- trigonal Fe5Ge (P-3m1): PET-OMat-S (machine-learned potential) G_H 65.51 GPa, E_Hill 169.8 GPa, C11 269.5 GPa, C12 95.58 GPa, C13 61.67 GPa, C33 276.0 GPa
- tetragonal AlV4Mo5 (P4/mmm): PET-OMAD-S (machine-learned potential) G_H 47.16 GPa, E_Hill 131.3 GPa, C11 295.9 GPa, C12 151.2 GPa, C13 167.8 GPa, C33 254.3 GPa
- monoclinic Co6InGa3Al2 (Cm): SevenNet-l3i5 (machine-learned potential) G_H 57.18 GPa, E_Hill 154.6 GPa, ν_VRH 0.351, longitudinal wave velocity of the polycrystalline aggregate 5.537 km/s, polycrystalline shear wave velocity 2.650 km/s, θ_D from the mean sound velocity 383.0 K
- Fe7Sn (I4/mmm): PET-OMat-S (machine-learned potential) G_H 59.35 GPa, E_Hill 153.8 GPa, C11 221.3 GPa, C12 48.21 GPa, C13 109.2 GPa, C33 153.2 GPa